Simulation summary

According to DFT-r2SCAN, Zr2Co2Cu in Immm has a volume of 15 Å³ per atom.
According to r²SCAN+U, CaCoP₄O₁₂ in C2/c, monoclinic has a volume of 13 Å³ per atom.
According to DFT-r2SCAN, Mg3Ni2Ga2 in Pbcm has a volume of 16 Å³ per atom.
At the r²SCAN+rVV10 level, TlHgInCl₂ in P2₁/m, monoclinic shows a volume of 30 Å³ per atom.
According to DFT-r2SCAN, Ti₂CrIr₅ in Pbam, orthorhombic has a volume of 14 Å³ per atom.
According to DFT-r2SCAN, Ba₈Cu₈O₁₉ in P1, triclinic has a volume of 15 Å³ per atom.
According to r²SCAN+rVV10, BaMnGeS4 in Fdd2 has a volume of 26 Å³ per atom.
According to r²SCAN+U+rVV10, NaAgCuBr₅ in C2/c, monoclinic has a volume of 28 Å³ per atom.
According to DFT-r2SCAN, Fe₁₃Ir₃ in P4/mmm, tetragonal has a volume of 12 Å³ per atom.
At the DFT-r2SCAN level, HfCuZn₁₁ in C2/m, monoclinic shows a volume of 14 Å³ per atom.
According to DFT-r2SCAN, MgAg₂Bi in P4/mmm, tetragonal has a volume of 21 Å³ per atom.
According to DFT-r2SCAN, La₁₂Fe₆Bi in Im3̄, cubic has a volume of 29 Å³ per atom.